First-principles data

harmonic transition-state theory on r²SCAN+rVV10//rev-vdW-DF2 gives dissociation of adsorbed Al(C2H5)Br into adsorbed AlBr and C2H5 on the Al-terminated (110) surface of D0₂₃ ZrAl3 (remark: the same calculation in rev-vdW-DF2 missed its lab check on barriers) a log10 k_fwd (s⁻¹) at 200 °C of 8.1, a log10 k_fwd (s⁻¹) at 300 °C of 8.8, a log10 k_fwd (s⁻¹) at 400 °C of 9.3 and a lg(k_rev/s⁻¹) at 300 °C, site-normalised, unit coverages of 11.9.
harmonic transition-state theory on rev-vdW-DF2 gives the surface reaction SiFI2* → SiI2* + F* over ZrSi2(021), Si-terminated, axes c < a < b (remark: this method missed its lab check on barriers) a log10 k_fwd (s⁻¹) at 200 °C of 4.8, a log10 k_fwd (s⁻¹) at 300 °C of 6.1, a log10 k_fwd (s⁻¹) at 400 °C of 7.1 and a lg(k_rev/s⁻¹) at 300 °C, site-normalised, unit coverages of 3.6.
harmonic transition-state theory on optB88-vdW//rev-vdW-DF2 gives the reaction Cu(P(CH3)3)(acac)* → Cu(acac)* + P(CH3)3* on Al/Cu-terminated θ-CuAl2(101) (acac: acetylacetonate) (remark: the same calculation in rev-vdW-DF2 missed its lab check on barriers) a log10 k_fwd (s⁻¹) at 200 °C of 10.1, a log10 k_fwd (s⁻¹) at 300 °C of 10.5, a log10 k_fwd (s⁻¹) at 400 °C of 10.9, a lg(k_rev/s⁻¹) at 300 °C, site-normalised, unit coverages of 6.0 and a common logarithm of the reaction probability per molecule striking the surface from the gas at 300 °C of 0.0.
harmonic transition-state theory on rev-vdW-DF2 predicts that the surface reaction Si2Cl6(a) → 2 SiCl3(a) on Si-terminated NbSi2 (10-12) precovered with 3.9 Si per square nanometre (1.53 nm² surface supercell) (remark: this method missed its lab check on clean surfaces' barriers; the search may have missed a lower arrangement of the layer; DFT didn't follow the whole path) has a log10 k_fwd (s⁻¹) at 200 °C of 8.3, a log10 k_fwd (s⁻¹) at 300 °C of 9.0, a log10 k_fwd (s⁻¹) at 400 °C of 9.5 and a common logarithm of the reaction probability per molecule striking the surface from the gas at 300 °C of -3.1.
harmonic transition-state theory on RPBE//rev-vdW-DF2 predicts that the decomposition of chemisorbed or physisorbed AlClF2 to surface-bound AlClF and F on Al/Ru-terminated RuAl(110) has a log10 k_fwd (s⁻¹) at 200 °C of 7.6, a log10 k_fwd (s⁻¹) at 300 °C of 8.6, a log10 k_fwd (s⁻¹) at 400 °C of 9.3, a lg(k_rev/s⁻¹) at 300 °C, site-normalised, unit coverages of 12.7 and a common logarithm of the reaction probability per molecule striking the surface from the gas at 300 °C of 0.0.
harmonic transition-state theory on r²SCAN+rVV10//rev-vdW-DF2 gives the dissociation of adsorbed CHCCH into adsorbed CHC and CH on the Ni/Si-terminated NiSi(111) surface bearing 13.0 O atoms per nm² (1.16 nm² surface supercell) (remark: the same calculation in rev-vdW-DF2 missed its lab check on clean surfaces' barriers; the surface itself rearranges; the layer rearranges into a lower form than its reference; the layer has a lower arrangement that the search missed; the barrier may be too high, as the path starts above the reactants' lowest state; counts from the reactant's rearranged layer; the top may be too high, as its layer is in a higher form than the reactant's; may include a further rebuilding of the surface) a log10 k_fwd (s⁻¹) at 200 °C of -12.3, a log10 k_fwd (s⁻¹) at 300 °C of -7.8 and a log10 k_fwd (s⁻¹) at 400 °C of -4.7.
harmonic transition-state theory on RPBE//rev-vdW-DF2 predicts that the reaction cyclo[CH2CHCHCHCHCH]* → C6H6* + H* on Si/Ti-terminated C54-TiSi2(131) (axes a < b < c) has a log10 k_fwd (s⁻¹) at 200 °C of 7.7, a log10 k_fwd (s⁻¹) at 300 °C of 8.8, a log10 k_fwd (s⁻¹) at 400 °C of 9.5 and a lg(k_rev/s⁻¹) at 300 °C, site-normalised, unit coverages of 3.4.
harmonic transition-state theory on optB88-vdW//rev-vdW-DF2 gives acac_ad + NH3_ad → Hacac_ad + NH2_ad on the (100) surface of Ir (Hacac: acetylacetone (enol), acac: acetylacetonate) (remark: the same calculation in rev-vdW-DF2 missed its lab check on barriers) a log10 k_fwd (s⁻¹ per site, unit coverages) at 200 °C of 1.9, a log10 k_fwd (s⁻¹ per site, unit coverages) at 300 °C of 3.6, a log10 k_fwd (s⁻¹ per site, unit coverages) at 400 °C of 4.9 and a lg(k_rev/s⁻¹) at 300 °C, site-normalised, unit coverages of 3.6.
harmonic transition-state theory on rev-vdW-DF2 predicts that the reaction SiFI* → SiI* + F* on Co/Si-terminated CoSi2(110) (remark: this method missed its lab check on barriers) has a log10 k_fwd (s⁻¹) at 200 °C of 3.9, a log10 k_fwd (s⁻¹) at 300 °C of 5.4, a log10 k_fwd (s⁻¹) at 400 °C of 6.5 and a lg(k_rev/s⁻¹) at 300 °C, site-normalised, unit coverages of 4.5.
harmonic transition-state theory on rev-vdW-DF2 gives Al(CH3)I* → Al(CH3)* + I* on Al/Cu-terminated η2-CuAl(001) (axes b < c < a) (remark: this method missed its lab check on barriers; the saddle has no imaginary mode on a rigid slab) a log10 k_fwd (s⁻¹) at 200 °C of 10.2, a log10 k_fwd (s⁻¹) at 300 °C of 10.6, a log10 k_fwd (s⁻¹) at 400 °C of 10.9 and a lg(k_rev/s⁻¹) at 300 °C, site-normalised, unit coverages of 9.7.
harmonic transition-state theory on r²SCAN+rVV10//rev-vdW-DF2 gives the reaction Ti(N(CH3)2)2Cl2* → Ti(N(CH3)2)2Cl* + Cl* on Al-terminated γ-TiAl(110) precovered with 7.3 Cl per nm² (1.37 nm² surface supercell) (remark: the same calculation in rev-vdW-DF2 missed its lab check on clean surfaces' barriers; the surface itself rearranges; the layer rearranges into a lower form than its reference; the layer has a lower arrangement that the search missed; the saddle has no imaginary mode on a rigid slab; counts from the reactant's rearranged layer; the top may be too high, as its layer is in a higher form than the reactant's; the search may have missed a lower arrangement of the layer; may include a further rebuilding of the surface; the layer is metastable; the slab's lower magnetic state isn't used; may be too fast, as any rise to the separated fragments isn't counted) a log10 k_fwd (s⁻¹) at 200 °C of 2.8, a log10 k_fwd (s⁻¹) at 300 °C of 3.6 and a log10 k_fwd (s⁻¹) at 400 °C of 4.2.
harmonic transition-state theory on r²SCAN+rVV10//rev-vdW-DF2 predicts that the elementary step CH3OH* + F* ⟶ CH3O* + HF* on F-precovered Rh(111) at 9.9 F per nm² (1.01 nm² surface supercell) (remark: the same calculation in rev-vdW-DF2 missed its lab check on clean surfaces' barriers; the slab's lower magnetic state isn't used) has a log10 k_fwd (s⁻¹ per site, unit coverages) at 200 °C of 4.9, a log10 k_fwd (s⁻¹ per site, unit coverages) at 300 °C of 6.4 and a log10 k_fwd (s⁻¹ per site, unit coverages) at 400 °C of 7.5.
harmonic transition-state theory on rev-vdW-DF2 predicts that splitting of Hf(HI)(NH)I2* into Hf(NH)I2* + HI* on the mixed hafnium/nitrogen-terminated HfN(100) surface (remark: this method missed its lab check on barriers; freeing the products takes more than this barrier; a reactant or product has no intact minimum) has a log10 k_fwd (s⁻¹) at 200 °C of 10.5, a log10 k_fwd (s⁻¹) at 300 °C of 10.9 and a log10 k_fwd (s⁻¹) at 400 °C of 11.2.
harmonic transition-state theory on r²SCAN+rVV10//rev-vdW-DF2 predicts that SiF* dissociation into F* and Si* on the Si-terminated HfSi (210) slab, axes labelled so that b < c < a (remark: the same calculation in rev-vdW-DF2 missed its lab check on barriers) has a log10 k_fwd (s⁻¹) at 200 °C of 10.9, a log10 k_fwd (s⁻¹) at 300 °C of 11.2, a log10 k_fwd (s⁻¹) at 400 °C of 11.5 and a lg(k_rev/s⁻¹) at 300 °C, site-normalised, unit coverages of 4.4.
harmonic transition-state theory on optB88-vdW//rev-vdW-DF2 predicts that the reaction Co(iPr-amd)2* → Co(CH3CH(CH2)NC(CH3)NCH(CH3)CH3)(iPr-amd)* + H* on Co/Si-terminated CoSi(100) precovered with 14.1 Si per nm² (1.56 nm² cell, iPr-amd: N,N'-diisopropylacetamidinate) (remark: the same calculation in rev-vdW-DF2 missed its lab check on clean surfaces' barriers; the surface itself rearranges; DFT didn't follow the whole path; may be too fast, as any rise to the separated fragments isn't counted) has a log10 k_fwd (s⁻¹) at 200 °C of -8.2, a log10 k_fwd (s⁻¹) at 300 °C of -4.5, a log10 k_fwd (s⁻¹) at 400 °C of -1.9 and a common logarithm of the reaction probability per molecule striking the surface from the gas at 300 °C of -2.9.
harmonic transition-state theory on RPBE//rev-vdW-DF2 gives SiHF2* → SiHF* + F* on Pt(111) a log10 k_fwd (s⁻¹) at 200 °C of -6.7, a log10 k_fwd (s⁻¹) at 300 °C of -3.3, a log10 k_fwd (s⁻¹) at 400 °C of -1.0 and a lg(k_rev/s⁻¹) at 300 °C, site-normalised, unit coverages of 10.1.
harmonic transition-state theory on r²SCAN+rVV10//rev-vdW-DF2 predicts that the reaction MoF5* → MoF4* + F* on Si-terminated tetragonal MoSi2(112) precovered with 14.5 F per nm² (1.24 nm² cell) (remark: the same calculation in rev-vdW-DF2 missed its lab check on clean surfaces' barriers; the surface itself rearranges; the layer rearranges into a lower form than its reference; an adsorbed state may be short-lived; it may split as it lands; the layer has a lower arrangement that the search missed; counts from the reactant's rearranged layer; the top may be too high, as its layer is in a higher form than the reactant's; may include a further rebuilding of the surface; may be too fast, as any rise to the separated fragments isn't counted) has a log10 k_fwd (s⁻¹) at 200 °C of 0.2, a log10 k_fwd (s⁻¹) at 300 °C of 2.0 and a log10 k_fwd (s⁻¹) at 400 °C of 3.2.
harmonic transition-state theory on optB88-vdW//rev-vdW-DF2 gives the reaction ScCp2Cl* + SiH3* → ScCp2* + SiH3Cl* on Sc/Si-terminated ScSi(010) (axes c < a < b) (remark: the same calculation in rev-vdW-DF2 missed its lab check on barriers) a log10 k_fwd (s⁻¹ per site, unit coverages) at 200 °C of -5.4, a log10 k_fwd (s⁻¹ per site, unit coverages) at 300 °C of -2.5, a log10 k_fwd (s⁻¹ per site, unit coverages) at 400 °C of -0.4 and a lg(k_rev/s⁻¹) at 300 °C, site-normalised, unit coverages of 11.6.
harmonic transition-state theory on rev-vdW-DF2 predicts that the reaction Ru(acac)2(CO)2* + O* → Ru(CH3C(O)CHC(CH2)O)(acac)(CO)2* + OH* on Ru(0001) precovered with 7.5 O per nm² (1.59 nm² cell, acac: acetylacetonate) (remark: this method missed its lab check on clean surfaces' barriers; may be too fast, as any rise to the separated fragments isn't counted) has a log10 k_fwd (s⁻¹ per site, unit coverages) at 200 °C of 2.6, a log10 k_fwd (s⁻¹ per site, unit coverages) at 300 °C of 4.4 and a log10 k_fwd (s⁻¹ per site, unit coverages) at 400 °C of 5.7.
harmonic transition-state theory on r²SCAN+rVV10//rev-vdW-DF2 gives the reaction IrCl3* → IrCl2* + Cl* on Si-terminated IrSi(011) (axes b < a < c) precovered with 12.7 H per nm² (1.57 nm² cell) (remark: the same calculation in rev-vdW-DF2 missed its lab check on clean surfaces' barriers; it may split as it lands; the barrier may be too high, as the path starts above the reactants' lowest state; no saddle, and the path may rise further; may be too fast, as any rise to the separated fragments isn't counted) a log10 k_fwd (s⁻¹) at 200 °C of 2.8, a log10 k_fwd (s⁻¹) at 300 °C of 4.6 and a log10 k_fwd (s⁻¹) at 400 °C of 5.9.
harmonic transition-state theory on optB88-vdW//rev-vdW-DF2 predicts that the reaction SiF3N(CH3)2* → N(CH3)2* + SiF3* on Si-terminated Mo5Si3(110) (remark: the same calculation in rev-vdW-DF2 missed its lab check on barriers; DFT didn't follow the whole path) has a log10 k_fwd (s⁻¹) at 200 °C of 6.6, a log10 k_fwd (s⁻¹) at 300 °C of 7.4, a log10 k_fwd (s⁻¹) at 400 °C of 7.9, a lg(k_rev/s⁻¹) at 300 °C, site-normalised, unit coverages of -0.2 and a common logarithm of the reaction probability per molecule striking the surface from the gas at 300 °C of -4.3.
harmonic transition-state theory on RPBE//rev-vdW-DF2 gives the reaction SiI2OCH(CH3)2* → SiIOCH(CH3)2* + I* on Si/Ti-terminated Ti5Si3(0001) (remark: the program warned about an electronic state; the barrier may be far too high, as the path may not begin at the reactant's lowest pose) a log10 k_fwd (s⁻¹) at 200 °C of 6.8, a log10 k_fwd (s⁻¹) at 300 °C of 7.8, a log10 k_fwd (s⁻¹) at 400 °C of 8.5 and a lg(k_rev/s⁻¹) at 300 °C, site-normalised, unit coverages of -3.1.
harmonic transition-state theory on optB88-vdW//rev-vdW-DF2 gives SiH2(CH3)2* → SiH(CH3)2* + H* on W(110) (remark: the same calculation in rev-vdW-DF2 missed its lab check on barriers; it probably has a faster way to split) a log10 k_fwd (s⁻¹) at 200 °C of 12.5, a log10 k_fwd (s⁻¹) at 300 °C of 12.6, a log10 k_fwd (s⁻¹) at 400 °C of 12.6, a lg(k_rev/s⁻¹) at 300 °C, site-normalised, unit coverages of 10.7 and a common logarithm of the reaction probability per molecule striking the surface from the gas at 300 °C of 0.0.
harmonic transition-state theory on rev-vdW-DF2 gives the reaction Al(acac)* → Al* + acac* on Al-terminated Ni2Al3(10-11) (acac: acetylacetonate) (remark: this method missed its lab check on barriers) a log10 k_fwd (s⁻¹) at 200 °C of 4.2, a log10 k_fwd (s⁻¹) at 300 °C of 5.8, a log10 k_fwd (s⁻¹) at 400 °C of 6.8 and a lg(k_rev/s⁻¹) at 300 °C, site-normalised, unit coverages of 2.9.